Computed values

H at the O site in amorphous HfO₂ and amorphous SiO₂ between TiN(001) electrodes with 1.7 additional O per nm², distance 2.1 Å to the electrode's outermost atomic plane, interface 2 with amorphous SiO₂, bonds to 1 Si + 1 Ti, 8.6×10¹³ cm⁻²
functional: LAK
remark: one site in one model; only its sign was checked against measurements
electron barrier shift (positive for an increase in effective work function): -0.16 eV

O_i defect in an MIM stack, Ru(0001)/a-Al₂O₃/Ru(0001), 3.6 Å from the electrode surface plane at interface 1, inside amorphous Al₂O₃, 10.5×10¹³ cm⁻²
functional: DFT-HSE06
remark: one site in one model; the defect moves or rebonds away from this site; includes a wider rearrangement of the stack; run without spin; only its sign was checked against measurements
electron barrier shift (positive for an increase in effective work function): -0.11 eV

Si on Ti's site in a stack of monoclinic HfO₂(010) between TiN(001) electrodes with 7.5 more O per nm², interface 1, electrode-side interfacial plane, coordination 5 N + 1 O, 9.4×10^13 cm^-2
functional: LAK
remark: one site in one model; another form of the defect shifts it differently; only its sign was checked against measurements
electron barrier shift (positive for an increase in effective work function): -0.04 eV

C_O substitution in the TiN(001)/amorphous ZrO₂/TiN(001) sandwich containing 5.2 extra O per nm², mixed Ti/Zr site (1 Ti, 2 Zr), 1.0 Å from the electrode's outermost plane at interface 1, 8.6×10¹³ cm⁻²
functional: DFT-PBEsol
remark: one site in one model; the defect moves or rebonds away from this site; includes another atom's leaving its site; includes a wider rearrangement of the stack; another form of the defect shifts it differently; only its sign was checked against measurements
electron barrier shift (positive for an increase in effective work function): -0.15 eV